Computed values

| formula | symmetry | case | functional | result |
|---|---|---|---|---|
| Si13C3 | Pm | Sb at the Si position (site 11 of 13), x_Sb = 3.85% | PBE | DOS near EF (about ±0.4 eV) 0.161 states/eV per atom |
| PbBi | P4/mmm | (110) surface plane, 12.2 Å thick layer | PBE | DOS near EF (about ±0.2 eV) 0.594 states/eV per atom |